Calculated properties

compound	space group	case	theory	remark	result
Ta3N5	Cmcm	Al on Ta's site, on the 8f site with 6 N neighbours at a mean 2.09 Å	DD-RSH-CAM	-	dNN(Al–N) at q = +2 1.89 angstrom; displacement of Al from the lattice site in charge state +2 0.60 angstrom; dNN(Al–N) at q = -2 1.93 angstrom; displacement of Al from the lattice site in charge state -2 0.02 angstrom
alpha-Si3N4	-	Al interstitial	r²SCAN	the guest may have taken a host atom's site	dNN(Al–N) at q = +1 1.80 angstrom; dNN(Al–N) at q = 0 1.81 angstrom; dNN(Al–N) at q = -1 1.81 angstrom
cubic BN	-	Al interstitial	HSE	the guest may have taken a host atom's site	dNN(Al–N) at q = +3 1.74 angstrom; dNN(Al–N) at q = +1 1.75 angstrom; dNN(Al–N) at q = 0 1.77 angstrom; dNN(Al–N) at q = -1 1.78 angstrom